compound & symmetry & case & functional & computed E_gap [eV] \\
\hline
CaBi2S4 & R-3m & isolated sheet, 2 monolayers & PBEsol+D3(BJ) & 1.29 \\